Calculated properties

PBEsol run on H diffusion along the Σ3 (112)[1-10] symmetric tilt grain boundary in bcc Nb (remark: the same calculation in r2SCAN missed its lab check) finished: activation enthalpy of diffusion in the [11̄0] direction, including any defect formation enthalpy = 0.18 eV, activation enthalpy of diffusion in the [111̄] direction, including any defect formation enthalpy = 0.21 eV, activation energy difference relative to bulk diffusion, along the easiest direction = 0.04 eV, E_a,gb(min) − E_a,bulk + ΔE_seg = 0.04 eV